Calculated properties

Calculations on N$_2$H$_4$* → NH$_2$NH* + H* on Rh(100) with r2SCAN+rVV10//rev-vdW-DF2 (remark: the same calculation in rev-vdW-DF2 missed its lab check) yield an E$_a$ from the adsorbed reactant of 0.80 eV and a transition-state energy relative to the gas-phase reactant of -1.09 eV.
Calculations on the dissociation of adsorbed CH$_3$CH$_2$OH into CH$_3$CH$_2$O* and H* on Ru(0001) bearing 1.3 2,3-dimethyl-1,3-butadiene per nm² (1.59 nm² cell, dmbd: 2,3-dimethylbutadiene) with r2SCAN+rVV10//rev-vdW-DF2 (remark: the same calculation in rev-vdW-DF2 missed its lab check on clean surfaces' barriers) yield an E$_a$ from the adsorbed reactant of 0.73 eV and a reverse activation barrier from the separately adsorbed products of 1.46 eV.
With r2SCAN+rVV10//rev-vdW-DF2, we obtain for the elementary step Ir(CH$_2$CHCH$_2$)$_3$* → Ir(CH$_2$CHCH$_2$)$_2$* + CH$_2$CHCH$_2$* on Ir(211) at an H precoverage of 5.5 nm⁻² (supercell area of 1.82 nm²) (remark: the same calculation in rev-vdW-DF2 missed its lab check on clean surfaces' barriers) an E$_a$ from the adsorbed reactant of 0.35 eV and a transition-state energy relative to that on the clean surface, both referenced to the gas phase of 1.99 eV.
With RPBE//rev-vdW-DF2, we obtain for the reaction CH3CH(CH3)OH* → CH3C(CH3)OH* + H* on Mo(110) precovered with 2.3 (EtCp) per nm² (1.75 nm² cell) (remark: the reactant is unbound in this method, so this means little) an E$_a$ from the adsorbed reactant of 1.61 eV.